DFT results

[optB88-vdW//rev-vdW-DF2] (CH3)2NNH2* → CH3N(CH2)NH2* + H* on Ru(0001) at a MeCp precoverage of 1.9 nm⁻², 1.59 nm² of surface per periodic cell (remark: the same calculation in rev-vdW-DF2 missed its lab check on clean surfaces' barriers; any barrier to entering the layer is left out): transition-state energy relative to the gas-phase reactant = -0.62 eV
[r2SCAN+rVV10//rev-vdW-DF2] *HCHO → *HCO + *H on CH2CHCH2*-precovered Mo(110), 2.7 CH2CHCH2* nm⁻², 1.12 nm² of surface per periodic cell (remark: the same calculation in rev-vdW-DF2 missed its lab check on clean surfaces' barriers; any barrier to entering the layer is left out): transition-state energy relative to the gas-phase reactant = -2.00 eV